fluorinated monoclinic HfO2(-111), with 18.3 F per nm², one impact of a neutral 25 eV Ar atom, incident at 30° from the normal, on a line that passes 1.72 Å from F 1.0 Å above the top and 1.09 Å from Hf 0.5 Å below the top, slab at 0 K, depths below the host's highest atom, negative above it by r²SCAN molecular dynamics (remark: one trajectory, not a mean) -> projectile–nearest-atom separation at 34.3 fs 1.88 angstrom, projectile–nearest-atom separation at 40.3 fs 1.85 angstrom, projectile–nearest-atom separation at 63.5 fs 2.14 angstrom, projectile–nearest-atom separation at 95.8 fs 2.79 angstrom, projectile–nearest-atom separation at 149.5 fs 3.20 angstrom, projectile–nearest-atom separation at 185.5 fs 3.54 angstrom
amorphous SiO2 with free OH at a surface density of 1.4 groups/nm², one impact of a neutral 25 eV Cl atom, incidence along the surface normal, impact parameter 0.34 Å with respect to O at 0.6 Å depth and 1.46 Å with respect to Si at 1.2 Å depth, surface temperature 0 K, depth counted downward from the top host atom by r²SCAN molecular dynamics (remark: one trajectory, not a mean; a learned potential made the glass) -> projectile–nearest-atom separation at 37.7 fs 1.88 angstrom, projectile–nearest-atom separation at 53.5 fs 2.14 angstrom, projectile–nearest-atom separation at 95.8 fs 2.03 angstrom, projectile–nearest-atom separation at 170 fs 2.02 angstrom, projectile–nearest-atom separation at 207.2 fs 2.02 angstrom, projectile–nearest-atom separation at 265.7 fs 1.97 angstrom
bare silicon (100) with p(2×2) dimer buckling, one impact of a neutral 25 eV Ar atom, 75° off-normal incidence, trajectory 0.90 Å from an outermost Si and 1.96 Å from Si 0.7 Å beneath the top, 0 K substrate, depths referenced to the uppermost host atom, positive downward, negative above it by r²SCAN molecular dynamics (remark: one trajectory, not a mean) -> projectile–nearest-atom separation at 1.2 fs 3.81 angstrom, projectile–nearest-atom separation at 7.1 fs 3.38 angstrom, projectile–nearest-atom separation at 13 fs 3.02 angstrom, projectile–nearest-atom separation at 19 fs 2.80 angstrom, projectile–nearest-atom separation at 25 fs 2.73 angstrom, projectile–nearest-atom separation at 31 fs 2.84 angstrom